Calculated properties

NF3 on the bare (10-10) surface of wurtzite ZnO, coverage 0.75 per nm², reacted: split into NF (on O) and 2 × F (on Zn), 2 F-N bonds opened by ωB97M-V//r²SCAN+rVV10 (remark: not checked against measurements; other products may be lower) → reactive adsorption energy E_ads vs. gas-phase adsorbate (more negative = stronger binding) -2.91 eV
a-InGaO (In:Ga = 1:1), O atom (neighbours Ga at 1.84 Å (which has 4 O), Ga at 1.86 Å (4 O), In at 2.16 Å (5 O); 3.61 Å from the defect) at an O vacancy (charge +2; the missing O was bonded to 1 In and 2 Ga; nearest metals Ga at 1.8 Å, In at 1.9 Å, Ga at 2.9 Å, Ga at 3.2 Å and In at 3.7 Å), broadened by 1 eV, energy scale aligned to the experimental peak of ZnO by r²SCAN with half a core hole (remark: such values missed their lab check; a learned potential made the glass) → O K-edge absorption onset at a cross section of 0.25 Mb 532.54 eV, O K-edge absorption centroid position in the 528–548 eV window 539.14 eV, energy position of peak 1 of 4 in the O K-edge X-ray absorption near-edge structure 534.6 eV, energy of the 2nd of 4 maxima in the oxygen K-edge X-ray absorption spectrum 536.9 eV, E_peak (O K-edge absorption, peak 3 of 4) 539.3 eV, oxygen K-edge absorption peak energy (4th of 4 peaks) 546.2 eV
a-In-Ga-Zn-O (In:Ga:Zn = 2:1:1) containing an O_i defect, site hosting a peroxo group at defect charge 0, one O bound to two In (2.25, 2.34 Å) and the other to three In (2.23, 2.29, 2.30 Å) by HSE06 (relaxed in HSE06) (remark: a learned potential made the glass; not checked against measurements, and a related check on crystals missed; one site in one model; includes a lasting rearrangement of the glass) → (-1/-2) thermodynamic transition level below the conduction band edge 1.29 eV, (-1/-2) thermodynamic transition level above the valence band edge 0.91 eV
β-Si3N4(0001) with 6.0 Cl and 6.0 NH per nm², etch step (*N)2(*NH)SiCl + HCl(g) + H2O(g) → (*N)2SiCl2···*NH2 + H2O(g) (HCl adding across the Si-N back bond (to *NH), with H2O as the proton's relay), 1.50 nm² cell by r²SCAN+rVV10 → zero-point vibrational energy (ZPVE) correction to the barrier height from the adsorbed state 0.15 eV, ZPE correction to the transition-state energy relative to the separated reactants 0.27 eV, ΔE_ZPE (coadsorption of both molecules, before reaction) 0.12 eV, ZPE correction to the reaction energy (separated reactants → separated products) 0.17 eV